Within r²SCAN, an extra C atom in amorphous Ru80P20 (in one cell, at the most stable site, with nearby atoms Ru 1.94, Ru 1.98, Ru 2.05, Ru 2.10, Ru 2.15, Ru 2.37 Å away) (remark: a learned potential made the glass) is found to have a vibrational frequency ν_min of C (lowest of 3 modes, fixed host) of 380 cm-1, a ν2 of C (fixed host, ν1 ≤ ν2 ≤ ν3) of 504 cm-1 and a C vib. freq. (highest of 3, fixed host) of 740 cm-1. Within rev-vdW-DF2, W(100) with subsurface interstitial C (1.2 C atoms/nm², most stable site up to 2.15 Å deep) is found to have a vibrational wavenumber of C in the frozen host (lowest of its three modes) of 406 cm-1, a ν_mid(C) (middle of 3 modes, fixed host) of 524 cm-1 and a frozen-host frequency of the hardest of the three vibrational modes of the carbon atom of 735 cm-1. Within r²SCAN, one carbon atom introduced into the amorphous Al60Ti40 structure (in one cell, at the highest saddle of the easiest endless path, with nearby atoms Ti 1.97, Ti 1.97, Ti 2.00, Al 2.07 Å away) (remark: a learned potential made the glass; no mode is imaginary here, as the unstable one also moves the host) is found to have a vibrational frequency ν_min of C (lowest of 3 modes, fixed host) of 144 cm-1, a ν2 of C (fixed host, ν1 ≤ ν2 ≤ ν3) of 565 cm-1 and a C vib. freq. (highest of 3, fixed host) of 625 cm-1.